Q: What does r²SCAN+U give for Na2MnP5O15 [P21/m]?
A: The hole mass (along a) is 9.9 m_e and the hole mass (along b) is 38 m_e.

Q: What does r²SCAN+rVV10 give for Tl4ScCl7 [C2/m]?
A: The hole mass (along b) is 1.2 m_e, the hole mass (at 23° from [101]) is 1.3 m_e and the hole mass (at 28° from c) is 5.3 m_e.

Task: estimate the r²SCAN+rVV10 result for trigonal AsCl6RbSr [P312, no. 149].
Answer: hole mass (in the ab plane) 23 m_e and hole mass (along c) 6.1 m_e

Q: What does r²SCAN+rVV10 give for triclinic C9H17NO2 [P-1, no. 2]?
A: The hole mass (at 4° from b) is 5.6 m_e and the hole mass (at 26° from [10−1]) is 24 m_e.

Task: estimate the r²SCAN+rVV10 result for CsAg2I3 [Pnma].
Answer: hole mass (along a) 2.7 m_e, hole mass (along c) 3.2 m_e and hole mass (along b) 5.5 m_e

Q: What does r²SCAN+rVV10 give for C3H10HgI3N [P21/c]?
A: The hole mass (along c) is 3.5 m_e and the hole mass (along b) is 3.5 m_e.

Task: estimate the r²SCAN+U result for triclinic MnNbO6Zn2 [P1, no. 1].
Answer: hole mass (at 11° from the normal to the ac plane) 0.94 m_e, hole mass (at 16° from [11−1]) 3.7 m_e and hole mass (at 16° from [101]) 5.5 m_e

Task: estimate the r²SCAN+U result for orthorhombic perovskite F3KMn [Pnma, no. 62].
Answer: hole mass (along b) 12 m_e, hole mass (along a) 12 m_e and hole mass (along c) 13 m_e